First-principles data

r2SCAN meta-GGA predicts that NbCoGa in P6̄2m has a shear modulus of 99.4 GPa, a Young's modulus of 254 GPa, a Poisson ratio of 0.28, a density of 8.69 g/cm³, a hydrostatic bulk modulus of 191 GPa and a universal anisotropy index of 0.24. r2SCAN meta-GGA gives Y₃Ni₂Ge₃ in Cmcm a shear modulus of 66.5 GPa, a Young's modulus of 164 GPa, a Poisson ratio of 0.23, a density of 6.58 g/cm³, a hydrostatic bulk modulus of 101 GPa and a universal anisotropy index of 0.05. r2SCAN meta-GGA gives AgPdRhO4 in Imma a shear modulus of 33.8 GPa, a Young's modulus of 94.8 GPa, a Poisson ratio of 0.40, a density of 7.35 g/cm³, a hydrostatic bulk modulus of 165 GPa and a universal anisotropy index of 0.66. r2SCAN meta-GGA gives BaGeN₂ in Cmce a shear modulus of 28.3 GPa, a Young's modulus of 77.3 GPa, a Poisson ratio of 0.37, a density of 5.96 g/cm³, a hydrostatic bulk modulus of 93.3 GPa and a universal anisotropy index of 6.5. r2SCAN+U gives FeNbO₃F in P2₁/m a shear modulus of 48.0 GPa, a Young's modulus of 128 GPa, a Poisson ratio of 0.33, a density of 4.78 g/cm³, a hydrostatic bulk modulus of 115 GPa and a universal anisotropy index of 1.4. r2SCAN+rVV10 predicts that C₆H₆CuN₈O₄ in P2₁/c has a shear modulus of 10.2 GPa, a Young's modulus of 26.4 GPa, a Poisson ratio of 0.29, a density of 2.14 g/cm³, a hydrostatic bulk modulus of 19.6 GPa and a universal anisotropy index of 2.5. r2SCAN+rVV10 gives Ba₃SrNi in Cc a shear modulus of 7.2 GPa, a Young's modulus of 17.9 GPa, a Poisson ratio of 0.23, a density of 3.75 g/cm³, a hydrostatic bulk modulus of 11.2 GPa and a universal anisotropy index of 0.63. r2SCAN meta-GGA predicts that La3RuIn3Ge2 in P-62m has a shear modulus of 44.4 GPa, a Young's modulus of 111 GPa, a Poisson ratio of 0.25, a density of 7.53 g/cm³, a hydrostatic bulk modulus of 72.9 GPa and a universal anisotropy index of 0.35. r2SCAN meta-GGA gives MgCo2Ga2 in P4/m a shear modulus of 70.6 GPa, a Young's modulus of 176 GPa, a Poisson ratio of 0.25, a density of 6.93 g/cm³, a hydrostatic bulk modulus of 116 GPa and a universal anisotropy index of 0.47. r2SCAN meta-GGA gives Fe2NiPd6 in Fmmm a shear modulus of 64.4 GPa, a Young's modulus of 173 GPa, a Poisson ratio of 0.34, a density of 10.7 g/cm³, a hydrostatic bulk modulus of 181 GPa and a universal anisotropy index of 1.0. r2SCAN meta-GGA gives Y₅HfN₆ in C2/m a shear modulus of 140 GPa, a Young's modulus of 335 GPa, a Poisson ratio of 0.20, a density of 6.99 g/cm³, a hydrostatic bulk modulus of 186 GPa and a universal anisotropy index of 0.00. r2SCAN meta-GGA predicts that HfZrNi in Fmmm has a shear modulus of 27.7 GPa, a Young's modulus of 77.6 GPa, a Poisson ratio of 0.40, a density of 10.1 g/cm³, a hydrostatic bulk modulus of 131 GPa and a universal anisotropy index of 1.6. r2SCAN meta-GGA predicts that Ba₂ScGaO₅ in Imma has a shear modulus of 62.5 GPa, a Young's modulus of 159 GPa, a Poisson ratio of 0.27, a density of 5.67 g/cm³, a hydrostatic bulk modulus of 115 GPa and a universal anisotropy index of 0.11. r2SCAN meta-GGA predicts that Y₃RuIn in Fmmm has a shear modulus of 19.8 GPa, a Young's modulus of 53.9 GPa, a Poisson ratio of 0.36, a density of 6.27 g/cm³, a hydrostatic bulk modulus of 63.1 GPa and a universal anisotropy index of 3.8. r2SCAN meta-GGA predicts that BaCaCoN₂ in C2/m has a shear modulus of 24.9 GPa, a Young's modulus of 65.3 GPa, a Poisson ratio of 0.31, a density of 4.60 g/cm³, a hydrostatic bulk modulus of 56.1 GPa and a universal anisotropy index of 0.89. r2SCAN meta-GGA predicts that TiTa₂B₂ in P4/mbm has a shear modulus of 178 GPa, a Young's modulus of 430 GPa, a Poisson ratio of 0.21, a density of 11.8 g/cm³, a hydrostatic bulk modulus of 247 GPa and a universal anisotropy index of 0.11. r2SCAN meta-GGA predicts that CsGdMo₂O₈ in P2/c has a shear modulus of 14.9 GPa, a Young's modulus of 39.4 GPa, a Poisson ratio of 0.33, a density of 5.12 g/cm³, a hydrostatic bulk modulus of 34.9 GPa and a universal anisotropy index of 2.2. r2SCAN meta-GGA gives HgAl2S4 in Fd-3m a shear modulus of 35.1 GPa, a Young's modulus of 92.9 GPa, a Poisson ratio of 0.32, a density of 4.63 g/cm³, a hydrostatic bulk modulus of 88.1 GPa and a universal anisotropy index of 1.9. Measurements on HgAl2S4 (Fd-3m) find a density of 4.68 g/cm³ (spinel, metastable high-pressure phase, X-ray density). r2SCAN meta-GGA gives CrIr3 in Pm-3m a shear modulus of 219 GPa, a Young's modulus of 533 GPa, a Poisson ratio of 0.22, a density of 18.9 g/cm³, a hydrostatic bulk modulus of 315 GPa and a universal anisotropy index of 0.31. r2SCAN meta-GGA predicts that RbSbF6 in R-3 has a shear modulus of 10.1 GPa, a Young's modulus of 25.4 GPa, a Poisson ratio of 0.26, a density of 4.14 g/cm³, a hydrostatic bulk modulus of 17.5 GPa and a universal anisotropy index of 1.1. r2SCAN meta-GGA predicts that Zr₃O₃N₂ in Cmc2₁ has a shear modulus of 71.7 GPa, a Young's modulus of 190 GPa, a Poisson ratio of 0.33, a density of 5.05 g/cm³, a hydrostatic bulk modulus of 183 GPa and a universal anisotropy index of 0.93. r2SCAN+rVV10 gives La4SiBi2 in I-42d a shear modulus of 28.6 GPa, a Young's modulus of 72.1 GPa, a Poisson ratio of 0.26, a density of 7.35 g/cm³, a hydrostatic bulk modulus of 49.2 GPa and a universal anisotropy index of 0.37. r2SCAN meta-GGA predicts that TiAl3C3 in P63/mmc has a shear modulus of 146 GPa, a Young's modulus of 350 GPa, a Poisson ratio of 0.20, a density of 3.58 g/cm³, a hydrostatic bulk modulus of 192 GPa and a universal anisotropy index of 0.09. r2SCAN+rVV10 predicts that BiSbSe₃ in Pnma has a shear modulus of 10.5 GPa, a Young's modulus of 28.2 GPa, a Poisson ratio of 0.34, a density of 6.35 g/cm³, a hydrostatic bulk modulus of 27.4 GPa and a universal anisotropy index of 2.2.